a (20-1)-oriented AlYSe3 surface (Pm, no. 6) was studied in r2SCAN (remark: may be polar), where its surface energy σ equals 0.33 J/m^2.